Computed values

r2SCAN predicts that Y4AuS3 (space group Cmmm) has a shortest Y–S bond length of 2.79 Å and a shortest Y–Au bond length of 2.84 Å. r²SCAN+rVV10 gives HoErCBr2 (space group P3m1) a shortest Er–C bond length of 2.51 Å, a shortest Ho–C bond length of 2.51 Å, a shortest Er–Br bond length of 2.86 Å and a shortest Ho–Br bond length of 2.87 Å. r2SCAN gives SrAg2BS4 (space group I-42m) a shortest B–S bond length of 1.93 Å, a shortest Ag–S bond length of 2.53 Å and a shortest Sr–S bond length of 3.08 Å. r²SCAN+rVV10 gives Cs1 Mn1 S3 Sc1 (space group Cmcm) a shortest Mn–S bond length of 2.33 Å, a shortest Sc–S bond length of 2.62 Å and a shortest Cs–S bond length of 3.48 Å. r²SCAN+rVV10 predicts that C6H24I2N4O2 (space group P21/c) has a shortest H–O bond length of 0.97 Å, a shortest H–N bond length of 1.02 Å, a shortest C–H bond length of 1.09 Å and a shortest H–I bond length of 2.52 Å. r2SCAN gives Au1 N1 Zr3 (space group Pm-3m) a shortest Zr–N bond length of 2.22 Å and a shortest Zr–Au bond length of 3.14 Å. r2SCAN predicts that Zn4Ga4Al (space group I4/mmm) has a nearest-neighbour Zn–Zn distance of 2.72 Å, a nearest-neighbour Ga–Ga distance of 2.79 Å and a shortest Ga–Al bond length of 2.82 Å. r²SCAN+rVV10 predicts that Ac1 Cl4 Eu1 (space group C2/c) has a shortest Eu–Cl bond length of 2.99 Å and a shortest Ac–Cl bond length of 3.03 Å.